Computed values

At the rev-vdW-DF2 level, In substituting for Ga (site 1 of 4) in Ga2AlNP2 in Cm (1 in 12) (remark: doubtful: it includes the strain energy of another functional's geometry) shows a substitution energy of 0.37 eV.
At the r2SCAN-L level, the point defect Ti_Y (site 1 of 3) in yttrium scandium indium nitride Y3Sc2In2N7 in R3m (substitution level 1/9) (remark: doubtful: it includes the strain energy of another functional's geometry) shows a substitution energy of 0.84 eV.
At the r2SCAN+D3(BJ) level, the point defect Ge_Al in HfRh4Zn2Al intermetallic in P4/mmm (substitution level 1/4) shows a substitution energy of 0.82 eV.
According to HSE06, K substituting for Rb in Cs3RbCu2As2 in Pm (1 in 4) (remark: doubtful: it includes the strain energy of another functional's geometry) has a substitution energy of -0.01 eV.
At the PBEsol level, the point defect Mg_Ag in AgBaS2ScSe in Cmcm (substitution level 1/6) (remark: doubtful) shows a substitution energy of -1.28 eV.
According to HSE06, the point defect Ge_Ga in Ga2MgN4Si in I-42m (substitution level 1/10) has a substitution energy of 3.04 eV.
According to WC, the point defect Ru_Co in TaCoAl5 intermetallic in P4/mmm (substitution level 1/4) (remark: doubtful: it includes the strain energy of another functional's geometry) has a substitution energy of -0.07 eV.
At the SevenNet-0 (machine-learned potential) level, the point defect Sr_La in La2IrIn8 intermetallic in Cmmm (substitution level 1/6) shows a substitution energy of 0.68 eV.
At the HSE06 level, the point defect K_Cs in cesium zinc phosphide CsZn4P3 in P4/mmm (substitution level 1/4) shows a substitution energy of 0.19 eV.
At the vdW-DF2 level, the point defect Pb_Bi (8-fold site) in MgLa3Bi5 intermetallic in P6_3/mcm (substitution level 1/20) (remark: doubtful: it includes the strain energy of another functional's geometry) shows a substitution energy of 0.30 eV.
At the r2SCAN level, Hf substituting for W in WRuB4 in P-6m2 (1 in 4) (remark: doubtful) shows a substitution energy of 0.98 eV.
According to HSE06, Zn substituting for In in InBiO4 in P2/c (1 in 4) (remark: doubtful: it includes the strain energy of another functional's geometry) has a substitution energy of 2.96 eV.